monoclinic HfO2 (P21/c), Ti on Hf's site next to a vacancy of Hf
functional: r²SCAN
remark: Ti_Hf–v_Hf(-4) may not be converged; some electrons of Ti_Hf–v_Hf(-5) may be the host's own; Ti_Hf–v_Hf(-5) may not be converged; Ti_Hf–v_Hf can rearrange into a lower defect
transition level above valence band (-4/-5): 4.39 eV